a Ge vacancy near the interface of coherently strained Si0.75Ge0.25 on a Si(001) substrate (4.9 Å deep in Si0.75Ge0.25 from interface 1, site coordinated by 1 Ge and 3 Si) was studied in r2SCAN (remark: one site in one model; one charge is only metastable; the same calculation in HSE06 missed its lab check), where its ε(+2/+1) − E_VBM, Si0.75Ge0.25 equals -0.28 eV and its ε(+1/0) − E_VBM, Si0.75Ge0.25 equals -0.22 eV.
H interstitial near the interface of SiO2 and Si0.75Ge0.25(110) strained to Si (0.1 Å into the Si0.75Ge0.25 from interface 2, bonded to 1 O at charge +1, bonded to 1 Si at charge -1) was studied in HSE06 (remark: one site in one model; a metastable level; its depth differs with its charge; this method missed its lab check), where its ε(+1/0) − E_VBM, Si0.75Ge0.25 equals 0.89 eV, its trap depth below the Si0.75Ge0.25 conduction band edge, +1/0 transition equals 0.00 eV, its +1/0 CTL referenced to the VBM of amorphous SiO2 equals 4.76 eV and its energy from the +1/0 transition level up to the amorphous SiO2 CBM equals 2.71 eV.
Within HSE06, P on Si's site with added H near the interface of HfO2/SiO2 on Si0.75Ge0.25(001) strained to Si (3.1 Å into the Si0.75Ge0.25 from interface 1, its upper (001) face against SiO2) (remark: one site in one model; a metastable level; the passivant doesn't stay bonded at the defect; its depth differs with its charge; this method missed its lab check) is found to have an ε(+2/+1) − E_VBM, Si0.75Ge0.25 of 0.15 eV.